First-principles data

With Stillinger-Weber (force field), we obtain for ordered ZnS$_{0.5}$Se$_{0.5}$ (space group P3m1, #156) an atomic volume of 21.3 A^3/atom.
Calculations on ZrSnS$_{4}$ (space group C2/m, #12) with DFT-LDA yield an atomic volume of 21.3 A^3/atom.